Relaxed structures from a DFT study of B on O's site in MgZnO2 (Pmc21)

They can include metastable forms and reference structures, such as a clean host or a free molecule. Learned potentials proposed many of the starting structures, and made any amorphous part.

A periodic cell (BMg16O31Zn16, charge -3), relaxed in r2SCAN:
64
Lattice="-6.5291 5.614 5.1527 -6.5291 5.614 -5.1527 -6.5291 -5.614 5.1527" pbc="T T T"
Mg -6.531 4.512 -2.674
Mg -9.751 4.691 -2.57
O -8.184 3.622 -2.029
O -4.877 3.623 -2.029
O -9.949 6.557 -2.001
Mg -6.53 0.927 -0.086
Zn -8.061 3.816 -0.051
Zn -4.999 3.816 -0.051
Mg -9.713 6.606 -0.051
Mg -9.737 0.945 -0.012
Mg -3.323 0.945 -0.012
Zn -11.393 3.808 -0.012
Zn -11.361 9.326 0
Mg -13.059 0.997 0.398
O -8.105 1.889 0.526
O -4.955 1.889 0.526
O -11.288 1.951 0.464
O -9.727 4.739 0.548
O -13.058 10.172 0.474
O -13.059 4.703 0.594
O -11.398 7.428 0.559
O -6.53 4.703 0.829
Mg -6.53 -0.923 2.546
Zn -8.102 1.911 2.51
Zn -4.96 1.912 2.51
Mg -9.733 4.684 2.51
Zn -14.712 7.374 2.543
Zn -11.407 7.375 2.543
Mg -9.84 -0.921 2.583
Zn -14.737 1.813 2.572
Zn -11.387 1.819 2.574
Mg -13.06 4.497 2.564
Mg -6.53 4.729 2.796
B -13.06 0.962 3.077
O -14.797 3.831 3.147
O -11.321 3.835 3.148
O -13.059 6.43 3.111
O -8.167 -1.778 3.157
O -4.894 -1.779 3.157
O -9.644 0.945 3.152
O -6.531 0.932 3.175
O -8.168 3.753 3.17
O -4.892 3.754 3.171
O -16.342 6.499 3.19
O -9.775 6.5 3.189
Zn -8.196 -1.807 5.141
Mg -9.876 0.992 5.102
Mg -6.53 0.951 5.139
Zn -14.67 3.683 5.111
Zn -11.446 3.684 5.111
Zn -8.226 3.712 5.151
Mg -13.058 0.977 5.261
O -8.302 -3.663 5.618
O -9.862 -0.875 5.701
O -8.19 1.814 5.711
O -13.058 4.704 5.733
O -16.295 4.694 5.766
O -9.82 4.694 5.765
O -14.713 1.898 5.931
O -11.403 1.898 5.931
Mg -9.855 -0.931 7.664
Zn -14.661 1.905 7.907
Zn -11.457 1.904 7.907
O -13.059 0.967 8.57

A periodic cell (BMg16O31Zn16, charge -1, atomic moments summing to 1.1 μB), relaxed in r2SCAN:
64
Lattice="-6.5291 5.614 5.1527 -6.5291 5.614 -5.1527 -6.5291 -5.614 5.1527" pbc="T T T"
Mg -6.527 4.487 -2.65
Mg -9.774 4.676 -2.568
O -8.177 3.678 -1.998
O -4.881 3.675 -1.998
O -9.953 6.535 -1.974
Mg -6.529 0.931 -0.051
Mg -9.756 0.952 -0.009
Mg -3.301 0.952 -0.005
Zn -11.408 3.789 -0.007
Zn -8.128 3.772 -0.013
Zn -4.933 3.772 -0.013
Mg -9.777 6.599 -0.02
Zn -11.395 9.352 -0.013
Mg -13.059 1.002 0.183
O -11.337 1.918 0.527
O -8.124 1.872 0.55
O -13.059 10.265 0.54
O -4.935 1.872 0.551
O -13.059 4.698 0.608
O -9.758 4.733 0.579
O -11.427 7.469 0.583
O -6.531 4.714 0.691
Zn -8.09 1.901 2.536
Zn -4.969 1.901 2.536
Mg -9.761 4.671 2.543
Mg -9.815 -0.938 2.586
Mg -6.53 -0.944 2.557
Zn -14.816 1.817 2.59
Zn -11.3 1.81 2.579
Mg -13.06 4.546 2.577
Zn -14.699 7.413 2.564
Zn -11.417 7.411 2.565
Mg -6.53 4.711 2.666
B -13.058 1.043 3.025
O -13.059 6.456 3.141
O -8.164 -1.821 3.16
O -4.895 -1.82 3.16
O -9.634 0.921 3.179
O -6.529 0.908 3.19
O -14.766 3.778 3.155
O -11.354 3.772 3.153
O -8.153 3.766 3.156
O -4.906 3.767 3.156
O -16.332 6.511 3.186
O -9.786 6.508 3.189
Zn -8.183 -1.827 5.146
Mg -9.815 0.987 5.133
Zn -14.698 3.726 5.133
Zn -11.422 3.724 5.131
Zn -8.194 3.739 5.139
Mg -6.531 0.949 5.154
Mg -13.062 0.987 5.285
O -8.249 -3.696 5.685
O -9.832 -0.881 5.729
O -8.164 1.856 5.736
O -13.059 4.689 5.735
O -14.714 1.885 5.838
O -11.408 1.884 5.836
O -16.32 4.704 5.767
O -9.8 4.702 5.766
Mg -9.829 -0.94 7.693
Zn -14.688 1.891 7.825
Zn -11.432 1.892 7.825
O -13.059 0.95 8.451

A periodic cell (BMg16O31Zn16, charge +1), relaxed in r2SCAN with forces of up to 0.44 eV/Å left:
64
Lattice="-6.5291 5.614 5.1527 -6.5291 5.614 -5.1527 -6.5291 -5.614 5.1527" pbc="T T T"
Mg -6.506 4.676 -2.625
O -8.126 3.764 -2.013
O -4.88 3.822 -1.989
B -9.139 6.719 -2.007
O -10.241 6.246 -1.65
Mg -12.954 0.966 -0.061
Mg -3.163 0.997 -0.062
Mg -6.476 0.943 0.003
Mg -9.718 0.957 -0.013
Zn -11.377 3.725 0.02
Zn -8.133 3.747 -0.014
Zn -4.837 3.791 -0.014
Zn -11.373 9.393 -0.017
O -6.494 4.739 0.537
Mg -9.84 6.544 0.528
O -11.337 1.852 0.564
O -8.09 1.873 0.574
O -4.819 1.873 0.569
O -12.982 4.741 0.58
O -11.466 7.549 0.648
O -13.007 10.341 0.58
O -9.742 4.631 0.686
Mg -3.302 -1.245 2.471
Mg -9.769 -0.92 2.544
Zn -13.998 1.936 2.485
Zn -5.152 1.992 2.48
Mg -12.939 4.709 2.547
Mg -6.486 4.676 2.525
Mg -6.511 -0.961 2.586
Zn -11.554 1.79 2.594
Zn -8.224 1.873 2.551
Mg -16.22 4.635 2.557
Mg -9.724 4.588 2.647
Zn -14.626 7.451 2.567
Zn -11.443 7.563 2.64
O -14.547 3.78 3.119
O -4.84 3.766 3.131
O -9.753 6.546 3.054
O -4.926 -1.945 3.175
O -8.156 -1.829 3.162
O -9.835 0.946 3.159
O -6.582 0.923 3.163
O -11.364 3.737 3.164
O -8.064 3.737 3.166
O -16.254 6.513 3.168
O -13.004 6.549 3.203
Mg -9.766 0.974 5.131
Mg -6.511 0.989 5.135
Zn -14.627 3.761 5.106
Zn -11.407 3.756 5.119
Zn -8.085 3.755 5.14
Zn -8.098 -1.815 5.154
Mg -13.018 1.018 5.199
O -8.037 -3.711 5.659
O -9.746 -0.895 5.745
O -14.678 1.875 5.73
O -11.379 1.887 5.75
O -8.144 1.886 5.741
O -16.258 4.692 5.722
O -9.745 4.733 5.716
O -13.009 4.698 5.772
Zn -11.372 1.803 7.731
Zn -14.601 1.934 7.753
O -13.025 0.904 8.283

A periodic cell (BMg16O31Zn16, charge -2, atomic moments summing to 0.5 μB), relaxed in r2SCAN with forces of up to 0.10 eV/Å left:
64
Lattice="-6.5291 5.614 5.1527 -6.5291 5.614 -5.1527 -6.5291 -5.614 5.1527" pbc="T T T"
Mg -6.527 4.491 -2.594
Mg -9.75 4.7 -2.564
O -8.192 3.63 -2.007
O -4.861 3.627 -2.012
O -9.923 6.57 -1.995
Mg -6.524 0.928 -0.073
Mg -9.743 0.948 -0.026
Mg -3.306 0.949 -0.022
Zn -11.394 3.802 -0.024
Zn -8.1 3.781 -0.03
Zn -4.956 3.783 -0.033
Mg -9.739 6.609 -0.043
Zn -11.39 9.344 0.009
Mg -13.054 1.019 0.273
O -11.301 1.941 0.472
O -8.112 1.871 0.539
O -4.938 1.874 0.539
O -13.056 4.698 0.591
O -9.739 4.74 0.56
O -11.41 7.45 0.566
O -13.053 10.244 0.56
O -6.527 4.675 0.775
Mg -6.527 -0.922 2.549
Zn -11.37 1.869 2.55
Zn -8.101 1.909 2.525
Zn -4.95 1.907 2.525
Mg -9.729 4.686 2.525
Zn -14.705 7.386 2.548
Zn -11.406 7.382 2.548
Mg -9.834 -0.911 2.591
Zn -14.745 1.874 2.564
Mg -13.055 4.518 2.565
Mg -6.526 4.721 2.733
B -13.059 0.99 3.039
O -8.165 -1.792 3.145
O -4.89 -1.792 3.143
O -13.056 6.444 3.121
O -6.525 0.931 3.178
O -9.658 0.961 3.156
O -14.789 3.843 3.17
O -11.321 3.84 3.166
O -8.15 3.761 3.18
O -4.9 3.761 3.179
O -16.348 6.515 3.17
O -9.761 6.515 3.173
Zn -8.191 -1.814 5.131
Mg -6.528 0.95 5.142
Mg -9.845 0.997 5.107
Zn -14.691 3.725 5.137
Zn -11.417 3.722 5.132
Mg -13.058 0.922 5.239
Zn -8.188 3.732 5.162
O -8.277 -3.675 5.635
O -9.844 -0.873 5.711
O -8.174 1.837 5.718
O -13.053 4.698 5.734
O -16.318 4.705 5.772
O -9.792 4.704 5.771
O -14.687 1.888 5.851
O -11.428 1.888 5.85
Mg -9.852 -0.928 7.675
Zn -14.66 1.909 7.839
Zn -11.451 1.909 7.839
O -13.055 0.963 8.505

A periodic cell (BMg16O31Zn16, atomic moments summing to 0.7 μB), relaxed in r2SCAN with forces of up to 0.12 eV/Å left:
64
Lattice="-6.5291 5.614 5.1527 -6.5291 5.614 -5.1527 -6.5291 -5.614 5.1527" pbc="T T T"
Mg -6.516 4.692 -2.609
B -9.565 6.841 -2.156
O -8.076 3.68 -2.013
O -4.866 3.845 -2.022
O -9.887 5.882 -1.363
Mg -12.97 0.958 -0.058
Mg -12.97 6.626 -0.065
Mg -6.502 0.948 -0.018
Mg -9.743 0.965 -0.018
Mg -3.193 1.029 -0.001
Zn -11.346 3.737 0.009
Zn -8.158 3.745 -0.013
Zn -4.853 3.855 -0.044
Zn -11.373 9.369 -0.036
O -4.888 1.943 0.422
O -6.527 4.772 0.512
Mg -9.776 6.465 0.547
O -11.366 1.854 0.574
O -8.113 1.862 0.568
O -12.962 4.76 0.551
O -13.005 10.336 0.596
O -11.4 7.532 0.659
O -9.739 4.535 0.836
Zn -4.905 2.03 2.415
Mg -3.244 -1.262 2.513
Mg -9.762 -0.893 2.517
Zn -14.198 1.902 2.477
Mg -12.947 4.691 2.522
Mg -6.539 4.693 2.501
Zn -14.616 7.404 2.544
Mg -6.468 -0.916 2.587
Zn -11.599 1.784 2.594
Zn -8.158 1.868 2.551
Mg -16.248 4.631 2.56
Zn -11.431 7.563 2.656
Mg -9.749 4.57 2.759
O -9.818 0.97 3.137
O -6.46 0.99 3.109
O -14.562 3.803 3.116
O -4.905 3.865 3.129
O -9.751 6.54 3.102
O -4.913 -1.969 3.158
O -8.136 -1.769 3.15
O -11.409 3.707 3.201
O -8.072 3.728 3.201
O -16.265 6.519 3.16
O -12.996 6.521 3.179
Zn -8.088 -1.784 5.139
Mg -9.756 0.983 5.106
Zn -14.639 3.749 5.1
Mg -13.052 1.046 5.157
Zn -8.072 3.749 5.163
Zn -11.426 3.752 5.155
O -8.035 -3.679 5.601
O -9.742 -0.875 5.741
O -11.384 1.869 5.733
O -8.111 1.861 5.711
O -16.266 4.702 5.702
O -9.748 4.724 5.731
O -14.664 1.901 5.798
O -13.021 4.708 5.773
Zn -11.397 1.782 7.713
Zn -14.617 1.964 7.803
O -13.045 0.909 8.293

A periodic cell (BMg16O31Zn16, charge +2, atomic moments summing to 0.6 μB), relaxed in r2SCAN with forces of up to 0.17 eV/Å left:
64
Lattice="-6.5291 5.614 5.1527 -6.5291 5.614 -5.1527 -6.5291 -5.614 5.1527" pbc="T T T"
Mg -9.773 4.661 -2.577
Mg -6.536 4.729 -2.641
O -8.128 3.781 -2.018
O -4.911 3.854 -1.99
O -9.897 6.437 -1.568
B -8.631 6.889 -1.34
Mg -3.245 0.954 -0.07
Mg -9.702 0.927 -0.018
Zn -11.387 3.744 -0.025
Zn -8.136 3.71 -0.028
Zn -4.877 3.759 -0.009
Zn -11.387 9.36 -0.014
Mg -6.481 0.943 0.051
O -11.354 1.842 0.439
O -13.022 10.346 0.538
O -8.105 1.849 0.592
O -4.817 1.857 0.608
O -12.984 4.746 0.567
O -6.517 4.657 0.609
Mg -9.998 6.465 0.611
O -9.754 4.568 0.705
O -11.549 7.551 0.69
Zn -14.014 1.916 2.248
Mg -9.79 -0.919 2.526
Mg -6.504 -0.948 2.547
Zn -11.46 1.852 2.467
Mg -12.961 4.723 2.535
Zn -8.156 1.859 2.562
Zn -4.894 1.879 2.585
Mg -6.489 4.526 2.577
Zn -14.659 7.485 2.567
Mg -9.737 4.53 2.654
Zn -11.56 7.603 2.661
O -14.592 3.744 2.985
O -9.802 6.532 2.969
O -8.155 -1.796 3.133
O -4.874 -1.84 3.141
O -6.497 0.923 3.139
O -9.824 0.955 3.108
O -11.405 3.72 3.165
O -8.1 3.71 3.234
O -4.814 3.732 3.154
O -16.26 6.494 3.173
O -13.054 6.539 3.245
Mg -6.389 -4.704 4.952
Zn -14.643 3.849 4.956
Mg -9.813 0.98 5.083
Mg -6.556 0.996 5.109
O -14.805 1.664 5.111
Zn -11.404 3.744 5.133
Zn -8.118 -1.73 5.161
Zn -8.141 3.738 5.212
O -8.051 -3.732 5.408
O -9.787 -0.889 5.7
O -8.189 1.856 5.739
O -16.251 4.643 5.705
O -13.056 4.647 5.731
Mg -13.064 0.961 5.803
O -11.404 1.89 5.751
O -9.78 4.746 5.754
Mg -9.735 -0.966 7.658
Zn -11.236 1.932 7.733
O -13.047 0.916 8.015
Zn -14.692 1.94 8.217

A periodic cell (BMg16O31Zn16, charge +5), relaxed in r2SCAN with forces of up to 0.21 eV/Å left:
64
Lattice="-6.5291 5.614 5.1527 -6.5291 5.614 -5.1527 -6.5291 -5.614 5.1527" pbc="T T T"
O -8.202 3.711 -1.991
O -4.854 3.709 -1.993
O -9.869 6.403 -1.993
Mg -6.528 4.639 -1.913
Zn -11.123 9.104 -0.1
Mg -9.923 0.897 0.05
Mg -6.531 0.94 0.026
Zn -8.236 3.6 -0.004
Zn -4.82 3.6 -0.005
Mg -9.871 6.423 -0.034
Mg -13.056 6.547 0.02
Mg -3.141 0.895 0.051
Zn -11.381 3.82 0.124
O -6.528 4.653 0.289
O -11.86 1.698 0.496
O -8.241 1.772 0.596
O -4.821 1.771 0.596
O -13.056 4.638 0.599
O -11.417 7.393 0.635
O -9.766 4.618 0.66
B -13.054 1.409 1.168
O -13.05 0.94 2.488
Zn -8.115 1.816 2.549
Zn -4.947 1.815 2.548
Mg -6.527 4.575 2.462
Mg -9.73 -1.077 2.594
Mg -3.327 -1.083 2.593
Mg -6.532 -0.957 2.593
Mg -16.344 4.646 2.622
Mg -9.771 4.645 2.618
Mg -13.055 4.664 2.581
Zn -14.654 7.435 2.639
Zn -11.461 7.434 2.637
Zn -14.866 1.872 3.014
Zn -11.255 1.864 3.062
O -14.686 3.737 3.124
O -11.427 3.735 3.126
O -9.714 0.79 3.172
O -6.529 0.875 3.213
O -8.13 3.715 3.177
O -4.925 3.712 3.177
O -16.336 6.504 3.227
O -13.057 6.493 3.221
O -9.781 6.502 3.23
O -8.039 -2.104 3.274
O -5.022 -2.103 3.269
Mg -6.533 -3.442 4.006
Mg -9.709 0.807 5.131
Zn -8.46 3.492 5.053
Zn -14.655 3.854 5.115
Zn -11.463 3.859 5.117
Zn -8.204 -1.791 5.281
O -11.343 1.865 5.444
O -14.776 1.868 5.451
O -7.734 -3.909 5.673
Mg -13.061 0.982 5.665
O -9.821 -0.999 5.818
O -8.163 1.782 5.792
O -16.333 4.643 5.781
O -9.783 4.641 5.782
O -13.06 4.679 5.805
Zn -14.983 1.822 7.415
Zn -11.143 1.818 7.417
O -13.059 0.952 7.671

A periodic cell (BMg16O31Zn16, charge +4, atomic moments summing to 0.5 μB), relaxed in r2SCAN with forces of up to 0.18 eV/Å left:
64
Lattice="-6.5291 5.614 5.1527 -6.5291 5.614 -5.1527 -6.5291 -5.614 5.1527" pbc="T T T"
O -8.219 3.693 -1.959
O -4.838 3.692 -1.96
Mg -6.529 4.598 -2.008
O -9.865 6.39 -1.997
Mg -6.53 0.927 0.033
Zn -8.239 3.594 0.019
Zn -4.819 3.594 0.018
Mg -9.894 6.457 -0.036
Mg -13.057 6.57 0.02
Zn -11.472 9.264 -0.007
Mg -9.942 0.874 0.055
Mg -3.117 0.873 0.056
Zn -11.378 3.847 0.114
O -6.529 4.638 0.287
O -11.86 1.709 0.5
O -8.25 1.75 0.604
O -4.809 1.75 0.603
O -13.057 4.652 0.598
O -11.422 7.419 0.631
O -9.768 4.641 0.668
B -13.057 1.392 1.157
O -13.057 0.948 2.488
Mg -6.528 4.573 2.483
Mg -9.745 -1.089 2.569
Mg -3.314 -1.09 2.571
Mg -6.529 -0.971 2.569
Zn -8.118 1.819 2.569
Zn -4.941 1.818 2.568
Mg -16.353 4.632 2.64
Mg -9.762 4.631 2.639
Mg -13.057 4.663 2.585
Zn -14.654 7.433 2.62
Zn -11.463 7.433 2.619
Zn -14.856 1.86 3.044
Zn -11.262 1.859 3.058
O -14.685 3.731 3.122
O -11.43 3.732 3.123
O -9.722 0.776 3.158
O -6.529 0.85 3.208
O -8.13 3.701 3.165
O -4.926 3.7 3.164
O -16.337 6.501 3.229
O -13.058 6.491 3.228
O -9.78 6.5 3.23
O -8.039 -2.107 3.262
O -5.02 -2.107 3.262
Mg -6.53 -3.451 4.007
Mg -9.691 0.843 5.119
Zn -8.114 3.651 5.147
Zn -14.704 3.843 5.119
Zn -11.411 3.845 5.12
Zn -8.208 -1.765 5.266
O -11.353 1.849 5.432
O -14.765 1.85 5.437
O -7.73 -3.903 5.657
Mg -13.059 0.958 5.657
O -9.819 -0.974 5.822
O -8.163 1.807 5.784
O -16.387 4.608 5.759
O -13.058 4.646 5.778
O -9.728 4.608 5.76
Zn -14.983 1.811 7.406
Zn -11.136 1.81 7.404
O -13.057 0.956 7.661

A periodic cell (BMg16O31Zn16, charge -3), relaxed in r2SCAN with forces of up to 0.11 eV/Å left:
64
Lattice="-6.5291 5.614 5.1527 -6.5291 5.614 -5.1527 -6.5291 -5.614 5.1527" pbc="T T T"
Mg -9.761 4.701 -2.599
Mg -6.514 4.713 -2.556
O -4.892 3.746 -2.026
O -8.145 3.768 -1.996
O -9.759 6.588 -2.016
Mg -9.616 0.868 -0.072
Mg -9.772 6.678 -0.061
Mg -6.46 0.927 -0.043
Mg -3.336 0.926 -0.043
Zn -8.255 3.72 0.003
Zn -4.888 3.74 -0.036
Zn -11.406 3.839 0.001
Zn -11.423 9.523 0.005
B -11.436 1.902 0.381
O -11.422 7.57 0.514
O -8.025 1.839 0.567
O -4.897 1.866 0.579
O -6.532 4.617 0.576
O -13.1 4.875 0.602
O -9.729 4.879 0.603
O -13.158 10.231 0.622
Zn -11.426 1.864 2.366
Zn -14.558 1.828 2.533
Zn -8.289 1.828 2.534
Mg -13.002 4.632 2.544
Mg -9.841 4.634 2.546
Mg -6.559 4.575 2.526
Zn -11.425 7.494 2.494
Mg -9.799 -0.901 2.596
Mg -6.552 -0.914 2.558
Zn -4.896 1.861 2.565
Zn -14.636 7.504 2.556
O -4.891 -1.671 3.076
O -6.562 0.974 3.138
O -14.639 3.716 3.122
O -8.206 3.715 3.122
O -16.13 6.408 3.085
O -8.169 -1.846 3.159
O -4.893 3.752 3.153
O -13.002 6.527 3.155
O -9.847 6.528 3.156
O -9.79 0.894 3.347
O -11.421 3.771 3.297
O -13.061 0.892 3.352
Mg -6.714 -4.755 5.073
Mg -6.543 1.061 5.094
Zn -14.617 3.724 5.101
Zn -8.228 3.718 5.101
Zn -8.043 -1.902 5.159
Mg -13.021 0.936 5.316
Mg -9.826 0.934 5.312
Zn -11.423 3.62 5.262
O -8.299 -3.781 5.72
O -9.772 -0.998 5.729
O -14.678 1.891 5.733
O -8.169 1.886 5.733
O -13.047 4.707 5.746
O -9.796 4.705 5.742
O -16.218 4.623 5.774
O -11.422 1.822 5.966
Mg -9.755 -1.035 7.681
Zn -14.744 1.893 7.707
O -13.253 0.789 8.229
Zn -11.429 1.869 8.472

A periodic cell (BMg16O31Zn16, charge -1, atomic moments summing to 1.1 μB), relaxed in r2SCAN:
64
Lattice="-6.5291 5.614 5.1527 -6.5291 5.614 -5.1527 -6.5291 -5.614 5.1527" pbc="T T T"
Mg -9.748 4.709 -2.607
Mg -6.523 4.673 -2.569
O -4.894 3.744 -2.011
O -8.154 3.752 -1.994
O -9.775 6.574 -2
Mg -9.673 0.883 -0.062
Zn -11.424 3.824 -0.147
Mg -6.494 0.952 -0.03
Mg -3.293 0.953 -0.03
Zn -8.203 3.749 0
Zn -4.894 3.746 -0.02
Mg -9.779 6.641 -0.036
Zn -11.424 9.418 0.015
O -8.105 1.854 0.571
O -4.894 1.865 0.574
O -6.528 4.648 0.615
O -13.076 4.801 0.563
O -9.771 4.801 0.564
O -11.423 7.515 0.559
O -13.107 10.273 0.603
B -11.421 2.029 0.674
Mg -6.568 -0.907 2.545
Mg -13.006 4.618 2.528
Mg -9.841 4.618 2.528
Zn -11.423 7.475 2.541
Mg -9.793 -0.94 2.585
Zn -11.42 1.743 2.644
Zn -14.617 1.849 2.56
Zn -8.227 1.85 2.56
Zn -4.894 1.871 2.56
Mg -16.305 4.607 2.568
Mg -6.54 4.608 2.566
Zn -14.651 7.487 2.578
O -4.893 -1.738 3.006
O -14.653 3.741 3.132
O -8.192 3.742 3.131
O -16.274 6.485 3.124
O -8.161 -1.863 3.159
O -6.541 0.959 3.153
O -11.423 3.718 3.25
O -4.894 3.755 3.174
O -13.033 6.502 3.16
O -9.812 6.503 3.159
O -13.105 0.863 3.334
O -9.737 0.863 3.336
Mg -6.642 -4.73 5.091
Mg -6.539 1.027 5.117
Zn -14.643 3.728 5.116
Zn -8.204 3.73 5.115
Zn -8.115 -1.865 5.152
Zn -11.423 3.712 5.221
Mg -13.053 0.932 5.277
Mg -9.792 0.933 5.279
O -8.21 -3.76 5.725
O -13.064 4.717 5.739
O -9.783 4.719 5.739
O -9.789 -0.966 5.769
O -14.685 1.881 5.756
O -8.161 1.883 5.757
O -16.269 4.659 5.757
O -11.423 1.843 5.852
Zn -14.723 1.872 7.73
Zn -11.423 1.907 7.895
O -13.1 0.872 8.278

A periodic cell (BMg16O31Zn16, charge +1), relaxed in r2SCAN with forces of up to 0.26 eV/Å left:
64
Lattice="-6.5291 5.614 5.1527 -6.5291 5.614 -5.1527 -6.5291 -5.614 5.1527" pbc="T T T"
O -6.067 4.974 -4.459
Mg -6.528 4.763 -2.385
O -8.153 3.792 -2.023
O -4.901 3.765 -1.958
O -9.818 6.575 -1.978
Zn -11.438 9.111 -0.242
Mg -9.803 1.265 -0.095
Mg -6.532 0.972 -0.038
Mg -3.276 0.97 -0.042
Zn -11.441 3.551 -0.001
Zn -8.182 3.81 -0.016
Zn -4.909 3.754 0.036
Mg -9.809 6.535 -0.013
O -4.904 1.865 0.54
O -8.127 1.917 0.573
O -13.05 4.683 0.578
O -9.826 4.685 0.571
O -6.541 4.742 0.561
O -11.437 7.438 0.596
O -10.207 -0.658 0.692
B -11.4 -0.065 1.133
Zn -11.416 1.699 2.413
Zn -4.903 1.845 2.5
Mg -13.031 4.627 2.535
Mg -9.841 4.633 2.526
Mg -6.546 4.724 2.524
Mg -6.542 -0.911 2.57
Mg -3.268 -0.91 2.571
Zn -14.736 1.906 2.573
Zn -8.127 1.905 2.558
Zn -14.639 7.516 2.59
Zn -11.438 7.505 2.591
Mg -9.797 -0.846 2.797
O -4.907 3.781 3.041
O -8.177 -1.832 3.136
O -4.905 -1.764 3.116
O -11.431 3.633 3.122
O -16.313 6.578 3.135
O -6.519 0.961 3.173
O -14.727 3.814 3.164
O -8.146 3.814 3.156
O -13.05 6.506 3.155
O -9.822 6.509 3.15
O -13.162 1.021 3.283
O -9.681 1.026 3.312
Zn -8.393 3.639 5.045
Mg -6.527 -4.367 5.07
Zn -8.153 -1.831 5.143
Mg -6.535 0.917 5.139
Zn -14.534 3.68 5.071
Zn -11.439 3.742 5.1
Mg -13.072 1.025 5.216
Mg -9.799 1.014 5.242
O -8.206 -3.717 5.737
O -9.795 -0.886 5.712
O -13.077 4.724 5.738
O -9.797 4.723 5.739
O -14.756 1.912 5.753
O -11.436 1.909 5.791
O -8.112 1.905 5.763
Mg -9.794 -0.894 7.677
Zn -14.755 1.897 7.735
Zn -11.445 1.969 7.764
O -13.09 0.96 8.3

A periodic cell (BMg16O31Zn16, charge +3), relaxed in r2SCAN with forces of up to 0.20 eV/Å left:
64
Lattice="-6.5291 5.614 5.1527 -6.5291 5.614 -5.1527 -6.5291 -5.614 5.1527" pbc="T T T"
Mg -9.68 4.733 -2.66
Mg -6.499 4.625 -2.596
O -8.145 3.757 -2.013
O -4.872 3.758 -1.967
O -9.777 6.535 -1.985
Zn -11.062 3.397 -0.456
Mg -9.538 0.793 -0.06
Mg -3.267 0.961 -0.049
Zn -8.09 3.735 -0.042
Zn -4.878 3.747 0.009
Mg -13.019 6.516 0.042
Mg -9.803 6.545 -0.033
Zn -11.44 9.312 -0.005
Mg -6.462 1.089 0.06
O -9.8 4.635 0.461
O -8.14 1.877 0.631
O -4.828 1.886 0.641
O -6.51 4.678 0.607
O -11.414 7.441 0.594
O -13.027 10.338 0.591
O -13.051 4.611 0.914
B -12.092 3.711 1.259
Mg -9.743 4.659 2.45
Mg -6.538 -0.957 2.456
Zn -14.734 1.897 2.549
Zn -14.667 7.514 2.539
Mg -9.771 -0.992 2.609
Zn -8.082 1.865 2.614
Zn -4.88 1.865 2.621
O -11.592 3.682 2.562
Mg -6.533 4.625 2.57
Zn -11.407 7.501 2.568
O -4.827 -1.904 2.835
Zn -11.414 1.708 2.916
O -13.096 0.912 3.14
O -8.185 3.74 3.14
O -9.806 6.481 3.14
O -8.1 -1.874 3.16
O -6.501 0.836 3.209
O -9.746 0.913 3.154
O -14.781 3.724 3.241
O -4.914 3.745 3.179
Mg -13.192 4.765 3.176
O -16.321 6.54 3.18
O -13.055 6.655 3.262
Mg -6.629 -4.694 5.088
Zn -8.225 -1.907 5.121
Mg -13.106 0.897 5.134
Mg -9.718 0.932 5.142
Zn -8.102 3.72 5.115
Zn -14.805 3.622 5.208
Zn -11.359 3.726 5.545
O -13.05 4.695 5.51
O -11.42 1.819 5.58
O -8.162 -3.745 5.722
O -9.757 -0.909 5.749
O -8.115 1.844 5.722
O -9.741 4.699 5.672
O -14.696 1.795 5.77
O -16.346 4.668 5.805
Zn -11.431 1.719 7.598
Mg -9.828 -0.984 7.709
Zn -14.706 1.838 7.739
O -13.038 0.907 8.307

A periodic cell (BMg16O31Zn16, charge -2, atomic moments summing to 0.5 μB), relaxed in r2SCAN:
64
Lattice="-6.5291 5.614 5.1527 -6.5291 5.614 -5.1527 -6.5291 -5.614 5.1527" pbc="T T T"
Mg -6.52 4.692 -2.55
O -4.893 3.742 -2.02
O -8.157 3.763 -1.988
O -9.758 6.582 -2.014
Mg -9.647 0.799 -0.085
Mg -9.767 6.651 -0.053
Mg -6.488 0.957 -0.025
Mg -3.3 0.958 -0.026
Zn -8.237 3.731 0.002
Zn -4.894 3.742 -0.036
Zn -11.423 3.881 0.001
Zn -11.424 9.445 0.009
B -11.424 1.938 0.397
O -11.422 7.52 0.529
O -8.109 1.837 0.57
O -4.894 1.872 0.586
O -6.535 4.632 0.568
O -13.108 4.845 0.612
O -9.739 4.844 0.61
O -13.136 10.21 0.629
Zn -11.422 1.856 2.414
Mg -6.552 -0.915 2.547
Mg -3.235 -0.915 2.545
Mg -6.548 4.593 2.518
Zn -14.648 7.504 2.549
Zn -11.423 7.486 2.511
Mg -9.796 -0.923 2.602
Zn -14.583 1.84 2.553
Zn -8.261 1.843 2.556
Zn -4.894 1.863 2.572
Mg -13.012 4.649 2.567
Mg -9.833 4.651 2.566
O -4.893 -1.682 3.078
O -6.558 0.968 3.14
O -14.654 3.727 3.123
O -8.192 3.73 3.124
O -16.162 6.426 3.097
O -8.159 -1.852 3.165
O -4.894 3.754 3.158
O -13.02 6.542 3.168
O -9.825 6.542 3.168
O -13.05 0.9 3.308
O -9.794 0.899 3.307
O -11.422 3.769 3.282
Mg -6.671 -4.815 5.064
Mg -6.549 1.038 5.102
Zn -14.621 3.714 5.105
Zn -8.225 3.714 5.106
Zn -8.08 -1.879 5.156
Mg -13.01 0.948 5.281
Mg -9.835 0.948 5.279
Zn -11.422 3.659 5.253
O -8.208 -3.775 5.721
O -9.783 -0.981 5.722
O -14.673 1.876 5.727
O -8.174 1.877 5.728
O -13.064 4.724 5.738
O -9.78 4.725 5.737
O -16.24 4.594 5.78
O -11.422 1.847 5.931
Mg -9.769 -1.021 7.672
Zn -14.727 1.891 7.7
O -13.212 0.813 8.246
Zn -11.421 1.883 8.406
